Task: estimate the PBEsol result for the (111) face of potassium (Im3̄m) (7.5 Å film) (remark: doubtful).
Answer: density of states within about 0.2 eV of the Fermi level 0.754 states/eV per atom

Q: What does RPBE give for the (10-10) surface of MoNbAs2 (P-3m1) (8.6 Å film)?
A: The density of states within about 0.2 eV of the Fermi level is 0.761 states/eV per atom.

Task: estimate the PBE result for the (010) surface of TiNbAl6 (C2/m) (7.7 Å film).
Answer: density of states within about 0.2 eV of the Fermi level 0.644 states/eV per atom

Q: What does LDA+SOC give for a 2D sheet of MoReS₂Se₂ (Cm) (1 layer)?
A: The density of states within about 0.2 eV of the Fermi level is 0.476 states/eV per atom.

Q: What does revPBE give for the (101̄0) face of tantalum niobium carbide (Ta₂NbC₃) (P3̄m1) (8.2 Å film)?
A: The density of states within about 0.2 eV of the Fermi level is 0.338 states/eV per atom.

Task: estimate the PBE result for the (112̄0) face of CrMoCN (P3m1) (5.6 Å film) (remark: doubtful).
Answer: density of states within about 0.2 eV of the Fermi level 0.688 states/eV per atom

Task: estimate the vdW-DF-cx result for the (001) face of B20 nickel monosilicide (P2₁3) (9.0 Å film).
Answer: density of states within about 0.2 eV of the Fermi level 0.342 states/eV per atom

Task: estimate the PBE result for the (010) face of PdCuSn₂ intermetallic (Pnnm) (10.6 Å film) (remark: doubtful).
Answer: density of states within about 0.2 eV of the Fermi level 0.536 states/eV per atom

Task: estimate the PBE result for the (001) face of manganese (P4₁32) (4.4 Å film) (remark: doubtful).
Answer: density of states within about 0.2 eV of the Fermi level 1.509 states/eV per atom

Q: What does PBEsol give for tantalum tungsten nitride (TaWN₂) (Cm)?
A: The density of states within about 0.2 eV of the Fermi level is 0.535 states/eV per atom.

Task: estimate the PBE result for the (010) face of sodium manganese hydride (NaMnH₄) (Cmmm) (6.8 Å film).
Answer: density of states within about 0.2 eV of the Fermi level 0.204 states/eV per atom, spin polarisation near the Fermi level -69.99 % and largest spin moment on one atom 2.816 μB

Task: estimate the LDA result for platinum palladium germanide (PtPdGe₂) (P2₁/m).
Answer: density of states within about 0.2 eV of the Fermi level 0.260 states/eV per atom